crystal	case	theory	remark	s-orbital spin population in the atom's PAW sphere [electrons]	p spin population ρ$_p$ inside the atom's PAW sphere [electrons]
InGaZnO$_4$ with an amorphous structure	O atom (neighbours Ga at 1.89 Å (which has 4 O), Ga at 2.08 Å (5 O), In at 2.27 Å (6 O), In at 2.31 Å (4 O); 2.75 Å from the defect) at an O vacancy holding one H (charge 0; as H on metal; the missing O was bonded to 1 In, 1 Ga and 1 Zn; nearest metals Ga at 1.8 Å, Zn at 2.1 Å, In at 2.5 Å, Zn at 2.7 Å and Zn at 3.2 Å)	LAK on r²SCAN geometries	a learned potential made the glass; it may ionize in a larger cell; this form is never the stable one in HSE06	0.009	0.050